DFT results

formula & system & method & remark & log10 of the rate constant of the reaction from the adsorbed state in s⁻¹ (250 °C) \\
\hline
OH-terminated amorphous HfO2 (6.7 OH nm⁻²) & reaction Hf(NMe2)4 → HfC8H24N4(H)* (in which the surface's O-H bond parts, with what it took from the surface in brackets; Hf(NMe2)4 = tetrakis(dimethylamido)hafnium) at a full inhibitor layer of FC6H4NH2 (bound by FC6H4NH2 + OH* → C6H5NF* + H2O; 3.3 per nm²), less one molecule per cell,, 1.19 nm² periodic slab, gas held at 10 Pa & transition-state theory on optB88-vdW//r²SCAN+rVV10 & not checked against measurements; from a constrained structure, not a true saddle; one patch of a glass that a learned potential made; with estimated vibrations & 10.1 \\